Simulation summary

formula & case & theory & remark & result \\
\hline
the gas-phase dissociation CF3CF=CHF → CF3CFCF + H & parent molecule: (Z)-1,2,3,3,3-pentafluoropropene & CCSD(T)//ωB97X-D3(BJ) & not checked against measurements & bond dissociation energy (BDE) at 0 K 4.97 eV \\
Si(111) terminated with one H per outermost Si atom & etch step (*Si)SiF3 + F(g) → *Si• + SiF4(g) (F• breaking the last Si-Si back bond; once the site has reacted with 2 HF), 1.15 nm² slab cell & rev-vdW-DF2//r2SCAN+rVV10 & r2SCAN+rVV10 missed its lab check on barriers; its electronic state is in doubt; no saddle was found; semilocal DFT tends to lower or remove radicals' barriers & largest cumulative energy rise from any state to a later one on the reaction and desorption pathway 0.25 eV \\
amorphous hydrogenated silicon carbonitride (a-SiCN:H) containing 21 at.% hydrogen (Si46N32C26H28 model) & reaction Si-N + H2O → Si-OH + H-N of one molecule with one Si-N bond, for a single 1.84 Å bond selected for its low transition-state energy, attacked Si coordinated by 1 N and 3 C, leaving N by 3 Si at 84° and 132° to that bond & r2SCAN+rVV10 & barely checked against measurements; the glass is a bond-switching model; this glass's gap and easiest reactions may be those of defects; probably about 0.2 eV too low, to judge by coupled cluster on molecules & ΔE‡ (relative to the separated gas molecule and glass) -0.02 eV; energy barrier relative to the most stable pre-reaction complex at the bond 0.45 eV \\
short-circuited metal-ferroelectric-metal capacitor with (001)-oriented Pca21 Hf0.5Zr0.5O2 and RuAl(110) electrodes & 8 cation layers, ordered cation arrangement, CsCl-type RuAl pseudomorphic to the film, single ferroelectric domain, abrupt junctions, P relative to centrosymmetric cubic fluorite & LDA on r2SCAN+rVV10 geometries & not checked against measurements & electric field across the film thickness (negative when opposing the polarisation) -0.7 MV/cm \\
amorphous InGaZnO4 quenched at 270 K/ps & In atom (bonded to 5 O; 3.36 Å from the defect) at an O vacancy holding one H (charge -1; as H on metal; the missing O was bonded to 2 In and 2 Zn; nearest metals Zn at 1.8 Å, In at 2.1 Å, Zn at 2.1 Å, In at 2.4 Å and Ga at 3.3 Å) & LAK on r2SCAN geometries & such values missed their lab check, which had only other elements; a learned potential made the glass; it may ionize in a larger cell; metals trap two of the electrons, and in HSE06 such forms are almost never as stable as charge +1 & ¹¹⁵In quadrupolar coupling constant C_Q 264 MHz \\
am-Al2O3 with a surface F concentration of 7.2 at./nm² & surface Al atom (bonded to F and 4 O, and to O of the adsorbate; 1.7 Å below the adsorbate-free surface's top heavy atom) beside intact adsorbed H2O, coverage 0.90 × 10¹⁴ cm⁻² & HSE06 ΔSCF on r2SCAN+rVV10 geometries & its lab check passed, but had no case like this; one small patch, and a learned potential made the glass; the surface is metastable, as it has a lower form; its calibration, in a metal, may not carry over; a bond of the surface opens & Al 2p3/2 core ionization energy (relative to the vacuum level of the surface with no adsorbate, calibrated using one experimental peak) 81.93 eV \\
Sc(C2H4)I2 adsorbed on Al/Sc-terminated Al3Sc(111) & - & rev-vdW-DF2 & this method missed its lab check & E_form using solid Sc and CH4, HI and H2 gases as references -3.77 eV \\
SnO2 (P42/mnm) doped on the Sn site at an atomic ratio Nb/(Nb+Sn) of 4.17% (1.1×10²¹ cm⁻³) & periodic dopants in the neutral charge state, lattice vectors of the r2SCAN-relaxed undoped host, spin-orbit effects omitted & LAK on r2SCAN geometries & not checked against measurements; dopant states pin the Fermi level, so the carrier count is an estimate & mean energy of the minority-spin Nb d level in the conduction band (above the valence band edge) 4.69 eV; bottom of the minority-spin Nb d level in the conduction band (above the valence band edge) 4.33 eV; top of the minority-spin Nb d level in the conduction band (above the valence band edge) 5.01 eV; filling of the minority-spin CB level with Nb d character 0.0 %; share on Nb of the minority-spin Nb d level in the conduction band 63 % \\